monoclinic Co1 Fe3 O16 P4 (space group No. 6) by r2SCAN+U → shortest P–O bond length 1.51 angstrom, shortest Co–O bond length 1.86 angstrom, shortest Fe–O bond length 1.91 angstrom
Ba4CePd3O12 (space group C2/m) by r2SCAN → shortest Pd–O bond length 1.97 angstrom, shortest Ce–O bond length 2.19 angstrom, shortest Ba–O bond length 2.77 angstrom
orthorhombic Au1 Ba1 Ca1 Si3 (space group No. 69) by r2SCAN → orbital-resolved DOS at EF for Ba 5d (eV⁻¹ per Ba atom) 0.18, orbital-resolved DOS at EF for Ca 3d (eV⁻¹ per Ca atom) 0.15, orbital-resolved DOS at EF for Au 5d (eV⁻¹ per Au atom) 0.031, orbital-resolved DOS at EF for Si 3p (eV⁻¹ per Si atom) 0.13
rhombohedral At1 Li1 Mg2 O6 (space group No. 146) by r2SCAN → Vzz at the Li nucleus 0.116 ×10²¹ V/m², (Vxx − Vyy)/Vzz at the Li site 0.00, absolute value of the nuclear quadrupole coupling constant of lithium 0.112 MHz, highest nuclear quadrupole resonance frequency of lithium 0.056 MHz, Vzz at the At nucleus -0.107 ×10²¹ V/m², (Vxx − Vyy)/Vzz at the At site 0.00
tetragonal Ca1 Ge1 Mg2 (space group No. 129) by r2SCAN → reflectance (λ = 450 nm) 56 %, reflectance (λ = 550 nm) 59 %, reflectance (λ = 633 nm) 44 %, reflectance (λ = 650 nm) 42 %
tetragonal B1 Ir1 Rh2 Zr1 (space group No. 123) by r2SCAN → interband part of Im ε(ω) at a photon energy of 0.5 eV 22, interband part of Im ε(ω) at a photon energy of 0.75 eV 29, interband part of Im ε(ω) at a photon energy of 1 eV 33, interband part of Im ε(ω) at a photon energy of 1.25 eV 40, interband part of Im ε(ω) at a photon energy of 1.5 eV 24, interband part of Im ε(ω) at a photon energy of 2 eV 12
monoclinic Cl4 Cs2 O2 U1 (space group No. 12) by r2SCAN+rVV10 → ratio of bulk to shear moduli (K/G) 2.50, longitudinal sound velocity 2.56 km s⁻¹, shear sound velocity 1.31 km s⁻¹, Debye-averaged speed of sound 1.46 km s⁻¹, Debye temp. 143 K, minimum lattice thermal conductivity 0.31 W/(m·K)
tetragonal Ni (space group No. 139) by r2SCAN → logarithmic derivative of the magnetic moment with respect to volume 0.73, modulus of hydrostatic compression 213 GPa [lab value: Ni (Fm-3m): bulk modulus 186 GPa (isothermal)]
rhombohedral Ba1 F6 Ti1 (space group No. 166) by r2SCAN → DOS effective mass md* of the conduction band 14 m_0, electron effective density of states (Nc) at 300 K 1.4e+21 cm^-3, energy separation to the next conduction band 0.00 eV, effective mass (holes) 3.3 m_0, density of states effective mass of holes 3.9 m_0, valence band effective density of states Nv at 300 K 2e+20 cm^-3
orthorhombic Cu1 La3 O2 Se3 (space group No. 62) by r2SCAN → formation enthalpy -2.60 eV/atom
triclinic Br2 Cl1 I2 Nb1 (space group No. 2) by r2SCAN+rVV10 → cell volume per atom 33.3 Å^3/atom
LaZn3Ge (space group Cmcm) by r2SCAN → shortest Zn–Ge bond length 2.49 angstrom, first-neighbor distance r(Zn–Zn) 2.52 angstrom, shortest La–Ge bond length 3.23 angstrom
La2CoAlO6 (space group R-3) by r2SCAN+U shifted to the HSE06 gap → RI (long-wavelength limit) 2.16, ε_inf 4.67, real refractive index (589 nm) 2.21, optical anisotropy Δn in the long-wavelength limit 0.019, birefringence value (Δn) at λ = 589 nm 0.021, Abbe value 30
monoclinic Bi1 Pt2 (space group No. 12) by r2SCAN → formation enthalpy -0.12 eV/atom
C7H6N4 (space group P21/c) by r2SCAN+rVV10 → average net Bader charge per C atom 0.18 e, average net Bader charge per H atom 0.10 e, average net Bader charge per N atom -0.46 e
triclinic Cu1 Mn2 (space group No. 2) by r2SCAN → average net Bader charge per Mn atom 0.29 e, average net Bader charge per Cu atom -0.58 e
Na2TlPuBr8 (space group P2/m) by r2SCAN+U → formation enthalpy -1.43 eV/atom
Dy3InS6 (space group Pnnm) by r2SCAN → conduction-band effective mass 0.55 m_0
orthorhombic In2 O8 Pa1 Ta1 (space group No. 65) by r2SCAN shifted to the HSE06 gap → photon energy hν at the 1 per micron onset of direct absorption 4.71 eV, theoretical absorption onset energy minus bandgap 0.13 eV, photon energy hν at the 10 per micron onset of direct absorption 5.26 eV, coefficient of direct absorption for 589 nm light 0.00 per μm, ideal solar conversion efficiency of a 0.5 micron thick PV cell without phonon-assisted absorption 0.0 %
tetragonal Cu6 Nb1 Te8 Ti1 (space group No. 115) by r2SCAN+rVV10 (remark: metallic, and in good metals electrons carry most of the heat) → ratio of bulk to shear moduli (K/G) 1.81, longitudinal sound velocity 3.11 km s⁻¹, shear sound velocity 1.76 km s⁻¹, Debye-averaged speed of sound 1.95 km s⁻¹, Debye temp. 198 K, minimum lattice thermal conductivity 0.43 W/(m·K)
LaPrCu2O2S2 (space group P4mm) by r2SCAN → conduction-band effective mass 0.62 m_0
CaV3O6 (space group P42/nmc) by HSE06 → theoretical spin-resolved band gap (one channel) 4.89 eV
Y3RhIr2In2Ge (space group Amm2) by r2SCAN → shortest Rh–Ge bond length 2.53 angstrom, shortest Ir–Ge bond length 2.74 angstrom, shortest Rh–In bond length 2.79 angstrom, shortest Y–Rh bond length 2.88 angstrom, shortest Y–Ir bond length 2.89 angstrom
monoclinic Ni2 Rh1 Se6 (space group No. 12) by r2SCAN+rVV10 → average volume of nickel atoms by Bader partitioning 10.5 Å³, average volume of rhodium atoms by Bader partitioning 15.2 Å³, average volume of selenium atoms by Bader partitioning 21.7 Å³